Computed values

WC predicts that TiAg5 in P4/mmm has a DOS within ~0.2 eV of EF of 0.709 states/eV per atom. AM05 predicts that BaSi2 in P6/mmm (-0.5% uniaxial strain along [11-20]) has a DOS within ~0.2 eV of EF of 0.582 states/eV per atom, an average vF of 5.528 10⁵ m/s, an energy difference ΔE with respect to the unstrained lattice of 0.058 meV per atom and a stress along the uniaxial loading direction (positive for tension) of -0.216 GPa.